Calculations on Aurivillius-phase Bi2O9W2 [Pbcn, orthorhombic] with r2SCAN meta-GGA yield a B0 of 68 GPa. With r2SCAN meta-GGA, we obtain for Y12ZrIn3 [P4/mmm] a B0 of 48 GPa. Calculations on Au2Ga2La [I4/mmm, tetragonal] with r2SCAN meta-GGA yield a B0 of 100 GPa. With r²SCAN+rVV10, we obtain for AsRb [P212121, orthorhombic] a B0 of 18 GPa.